With r2SCAN+rVV10, we obtain for the reaction Hf(OiPr)4 → HfC12H28O4(H)* (in which the surface's Si-H bond parts, with what it took from the surface in brackets; Hf(OiPr)4 = tetraisopropoxohafnium) on Si(100) (2×1) reconstructed surface with every dimer atom capped by one H (2.36 nm² cell) a d<sub>TS</sub>(O–Si) of the bond formed in the reaction of 2.04 Å, a Si–H separation at the saddle point for the bond that breaks of 1.53 Å and a lower bound on the magnitude of the imaginary vibrational frequency at the transition state of 70 1/cm. Calculations on the reaction CHO2* + H2O → HCOOH + OH* at a full inhibitor layer of HCOOH (bound by HCOOH + OH* → CHO2* + H2O; 6.7 per nm²) on a-HfO<sub>2</sub> with a surface OH coverage of 6.7 per nm² (1.19 nm² cell, gas at 10 Pa) with transition-state theory on rev-vdW-DF2//r2SCAN+rVV10 (remark: r2SCAN+rVV10 missed its lab check on layers' densities and losses; a higher saddle may lie on the way; an unconfirmed saddle; one patch of a glass that a learned potential made; the loss may only thin the layer; with estimated vibrations) yield a lg(r<sub>net</sub> / s⁻¹) per site, competing pathways excluded, T = 150 °C of -5.3, a lg(r<sub>net</sub> / s⁻¹) per site, competing pathways excluded, T = 250 °C of -3.6, a lg(r<sub>net</sub> / s⁻¹) per site, competing pathways excluded, T = 350 °C of -2.5 and a lg(r<sub>net</sub> / s⁻¹) per site, competing pathways excluded, T = 450 °C of -1.7. With transition-state theory on r2SCAN+rVV10, we obtain for the reaction [C6H5N]H* + Zr(NMe2)4 → [C6H5N]Zr(NMe2)3* + HNMe2 (Zr(NMe2)4 = tetrakis(dimethylamido)zirconium) at a full inhibitor layer of aniline (bound by aniline + OH* → C6H6N* + H2O; 2.3 per nm²), less one molecule per cell, on m-ZrO<sub>2</sub>(-111) hydroxylated with 4.5 bridging OH nm⁻² (1.33 nm² cell, gas at 10 Pa) (remark: not checked against measurements; with estimated vibrations) a lg(A/s⁻¹) for the forward reaction of the adsorbed reactant, T = 250 °C of 13.1 and a decadic logarithm of the rate coefficient in s⁻¹ for reaction out of the adsorbed state at 250 °C of 1.1. With r2SCAN+rVV10, we obtain for bis(ethylbenzene)molybdenum adsorbed on amorphous Si2N2O with 1.7 NH2, 3.4 OH and 3.4 NH per nm² (1.18 nm² cell) (remark: one patch of a glass that a learned potential made; the slab has a lower form) a supercell dipole moment change due to adsorption, positive when the positive end points to the vacuum of 0.29 e Å, a zero-point correction to the adsorption energy, ΔE<sub>ZPE</sub> of 0.04 eV and an entropy of adsorption in the harmonic approximation at 250 °C and 1 bar of -193 J/(mol K). Calculations on the reaction Mo(PhEt)2 → Mo(PhEt)* + PhEt (with further changes of bonds; Mo(PhEt)2 = bis(ethylbenzene)molybdenum) on dried non-crystalline SiO<sub>2</sub> featuring exposed, strained Si sites and free OH groups at an areal density of 1.4 nm⁻² (1.45 nm² cell, gas at 10 Pa) with transition-state theory on r2SCAN+rVV10 (remark: this method missed its lab check on sticking probabilities; a lower path may exist; a spin crossing wasn't calculated; one patch of a glass that a learned potential made; other bonds change too; the path was followed in a higher electronic state; the saddle may be that of another motion; the slab has a lower form) yield an Arrhenius parameter E<sub>a</sub> for the rate constant from the adsorbed state at 250 °C of 1.16 eV, a lg(A/s⁻¹) for the forward reaction of the adsorbed reactant, T = 250 °C of 13.8, a decadic logarithm of the rate coefficient in s⁻¹ for reaction out of the adsorbed state at 250 °C of 2.6, a log10 of the backward rate constant (s⁻¹) at 250 °C of 4.4 and a log10 of the reactive sticking coefficient at 250 °C of -7.5. Calculations on tricarbonyl(trimethylenemethane)ruthenium adsorbed on a full inhibitor layer of FC6H4NH2 (bound by FC6H4NH2 → C6H5NF* + ½ H2; 2.5 per nm²), less one molecule per cell, on clean Ru(0001) surface (1.57 nm² cell) with optB88-vdW//r2SCAN+rVV10 (remark: not checked against measurements; it binds more strongly between the inhibitors) yield an energy change on adsorption of the intact molecule (negative if bound) of -0.26 eV. With optB88-vdW//r2SCAN+rVV10, we obtain for the reaction [C6H6N]* + MoO2Cl2 → Cl* + [C6H6N]MoO2Cl at a full inhibitor layer of aniline (bound by aniline + OH* → C6H6N* + H2O; 3.6 per nm²), less one molecule per cell, on wurtzite CoO(0001) with 5.7 bridging OH per nm² (a model of cobalt's native oxide) (1.40 nm² cell) (remark: not checked against measurements; other bonds change too; this method nearly closes the oxide's gap) a net reaction energy with reactants and products at infinite separation of 0.00 eV. With transition-state theory on optB88-vdW//r2SCAN+rVV10, we obtain for the reaction Ru(dmbd)(CO)3 → Ru(dmbd)(CO)2* + CO (Ru(dmbd)(CO)3 = tricarbonyl(2,3-dimethylbutadiene)ruthenium) on TiN(111), with a full layer of F in the places of the next N (0.93 nm² cell, gas at 10 Pa) (remark: r2SCAN+rVV10 missed its lab check on sticking probabilities; a higher saddle may lie on the way; an upper limit) an Arrhenius parameter E<sub>a</sub> for the rate constant from the adsorbed state at 250 °C of 1.60 eV, a decadic logarithm of the rate coefficient in s⁻¹ for reaction out of the adsorbed state at 250 °C of -1.8 and a log10 of the reactive sticking coefficient at 250 °C of -13.8. Calculations on the reaction Mo(NMe2)4 → C8H23MoN4* + H* (by C-H scission; Mo(NMe2)4 = tetrakis(dimethylamido)molybdenum) on disordered RuO2 layer on Ru(0001), with 3.8 OH per nm² (a model of ruthenium's native oxide) (1.57 nm² cell) with RPBE//r2SCAN+rVV10 (remark: r2SCAN+rVV10 missed its lab check on barriers; its electronic state is in doubt; one patch of a glass that a learned potential made) yield a transition-state energy referenced to the reactants at infinite separation of 0.59 eV. Calculations on the reaction Ru(EtCp)* + H2 → RuH(EtCp)* + H* (with that H on an atom that held the fragment) on amorphous Si3N4 with 4.3 NH2 and 4.3 NH per nm², carrying the product of N-H* + Ru(EtCp)(NC4H4) → N-Ru(EtCp)* + pyrrole (1.16 nm² cell) with ωB97M-V//r2SCAN+rVV10 (remark: not checked against measurements; a higher saddle may lie on the way; a lower path may exist; its edge-sharing tetrahedra may be unusually reactive; one patch of a glass that a learned potential made; the precursor's own reaction is doubtful; the slab has a lower form) yield an energy barrier with respect to the adsorbed state of 0.92 eV and a transition-state energy referenced to the reactants at infinite separation of 0.80 eV. Calculations on the reaction Hf(NMe2)4 → C8H23HfN4* + H* (by C-H scission, on the surface's metal atoms; Hf(NMe2)4 = tetrakis(dimethylamido)hafnium) at a full inhibitor layer of bis(dimethylamino)dimethylsilane (bound by SiMe2(NMe2)2 → SiC4H12N* + C2H6N*; 1.3 per nm²), less one molecule per cell, on bare cubic TaN(100), distorted (1.54 nm² cell, gas at 10 Pa) with transition-state theory on r2SCAN+rVV10 (remark: not checked against measurements; the ideal slab's distortion is peculiar to this cell; with estimated vibrations) yield an Arrhenius parameter E<sub>a</sub> for the rate constant from the adsorbed state at 250 °C of 0.17 eV, a lg(A/s⁻¹) for the forward reaction of the adsorbed reactant, T = 250 °C of 13.1, a decadic logarithm of the rate coefficient in s⁻¹ for reaction out of the adsorbed state at 250 °C of 11.5 and a log10 of the backward rate constant (s⁻¹) at 250 °C of 5.9. With RPBE//r2SCAN+rVV10, we obtain for the reaction HfCp(NMe2)3 → C11H22HfN3* + H* (by C-H scission, on the surface's metal atoms; HfCp(NMe2)3 = (cyclopentadienyl)tris(dimethylamido)hafnium) on Mo(110)-(2×1)-O (0.5 ML, threefold hollow sites) (1.12 nm² cell) (remark: not checked against measurements; other bonds change too) a final-state energy with products adsorbed, relative to reactants at infinite separation of 1.51 eV. With transition-state theory on optB88-vdW//r2SCAN+rVV10, we obtain for the reaction Ru(EtCp)2 → Ru(EtCp)* + EtCp* (Ru(EtCp)2 = bis(ethylcyclopentadienyl)ruthenium) on bare Ir(111) (1.02 nm² cell, gas at 10 Pa) (remark: r2SCAN+rVV10 missed its lab check on sticking probabilities; a higher saddle may lie on the way; crowded by its periodic images; the adsorbed molecule has a nearly broken bond) an Arrhenius parameter E<sub>a</sub> for the rate constant from the adsorbed state at 250 °C of 0.53 eV and a decadic logarithm of the rate coefficient in s⁻¹ for reaction out of the adsorbed state at 250 °C of 8.7. Calculations on the reaction Hf(NMe2)4 → Hf(NMe2)3* + NMe2* (Hf(NMe2)4 = tetrakis(dimethylamido)hafnium) at a full inhibitor layer of 1-hexene (bound by BuCHCH2 → C6H11* + ½ H2; 3.4 per nm²), less one molecule per cell, on bare W(110) (1.48 nm² cell, gas at 10 Pa) with transition-state theory on optB88-vdW//r2SCAN+rVV10 (remark: not checked against measurements; with estimated vibrations) yield a decadic logarithm of the rate coefficient in s⁻¹ for reaction out of the adsorbed state at 250 °C of -9.9. With transition-state theory on r2SCAN+rVV10 (no better than guessing on published processes), we obtain for the initial uptake of tetraisopropoxohafnium with no inhibitor on bare Cu(111) versus methylated amorphous SiO2 (a model of SiOCH), with 2.8 Si-CH3 and 1.4 OH per nm² (precursor at 10 Pa) (remark: this method missed its lab check on sticking probabilities; first steps on ideal surfaces, not a film's selectivity; one patch of a glass that a learned potential made; the slab may have a lower form; this approach missed its lab check on selectivity; uptake on Cu(111) may be too high) a log10 of the ratio of the uptake rate on Cu(111) to that on SiOCH at 350 °C of 0.1. Calculations on H2 adsorbed on amorphous Al2O3 with 7.2 OH per nm², carrying the product of Ru(chd)(CO)3 → Ru(chd)(CO)2* + CO (1.11 nm² cell) with r2SCAN+rVV10 (remark: one patch of a glass that a learned potential made; the slab has a lower form) yield a supercell dipole moment change due to adsorption, positive when the positive end points to the vacuum of 0.00 e Å, a zero-point correction to the adsorption energy, ΔE<sub>ZPE</sub> of 0.06 eV and an entropy of adsorption in the harmonic approximation at 250 °C and 1 bar of -81 J/(mol K).